Q: What does PBE give for a neutral Ge vacancy (next to 1 C) in Ge3C (R3m) (28-atom cell)?
A: The maximum displacement of a host atom from its unrelaxed position is 0.533 angstrom.

Q: What does PBE give for the point defect V(O)⁰ (next to 2 Cu) in Sr₂CuO₃ (strontium copper oxide) (Immm) (30-atom supercell)?
A: The maximum displacement of a host atom from its unrelaxed position is 0.158 angstrom.

Q: What does r2SCAN give for the point defect Yᵢ⁰ in YB₆ (yttrium boride) (Pm3̄m) (28-atom supercell)?
A: The maximum displacement of a host atom from its unrelaxed position is 1.160 angstrom.

Task: estimate the PBEsol result for the point defect V(O)⁰ (next to 1 Ti) in Hf₂ZrTiO₈ (hafnium zirconium titanium oxide) (Pm) (24-atom supercell).
Answer: maximum displacement of a host atom from its unrelaxed position 0.183 angstrom

Task: estimate the r2SCAN result for the point defect Bᵢ⁰ in α-B (R3̄m) (48-atom supercell).
Answer: maximum displacement of a host atom from its unrelaxed position 2.169 angstrom

Task: estimate the PBE result for a neutral Rb interstitial in Cs2Rb2Cl3Br (Pmm2) (under +0.8% of biaxial strain in the (100) plane ({110} on the underlying tetragonal axes), 32-atom cell).
Answer: maximum displacement of a host atom from its unrelaxed position 1.760 angstrom

Task: estimate the PBE result for the point defect Oᵢ⁰ in Cu-Al compound Cu₂Al₃ (P3̄m1) (30-atom supercell).
Answer: maximum displacement of a host atom from its unrelaxed position 0.424 angstrom

Q: What does PBE give for a neutral O interstitial in α-Al2O3 (R-3c) (40-atom cell)?
A: The maximum displacement of a host atom from its unrelaxed position is 0.731 angstrom.

Task: estimate the rev-vdW-DF2 result for the point defect Mo(Ta)⁰ in MoTaTe₄ (molybdenum tantalum telluride) (P6̄m2) (24-atom supercell) (remark: doubtful: the cells may differ in a second way, such as a distortion that only some of them made, so their differences needn't come from the stated change).
Answer: maximum displacement of a host atom from its unrelaxed position 0.111 angstrom

Q: What does r2SCAN give for the point defect Arᵢ⁰ in ordered Sc₀.₇₅Al₀.₂₅N (P4̄3m) (32-atom supercell)?
A: The maximum displacement of a host atom from its unrelaxed position is 1.917 angstrom.

Task: estimate the PBE result for the point defect Hᵢ⁰ in MnGa₂Se₄ (manganese gallium selenide) (I4̄2m) (28-atom supercell).
Answer: maximum displacement of a host atom from its unrelaxed position 0.247 angstrom

Task: estimate the PBEsol result for the point defect Seᵢ⁰ in MgZn₅Se₃Te₃ (P3m1) (36-atom supercell).
Answer: maximum displacement of a host atom from its unrelaxed position 1.307 angstrom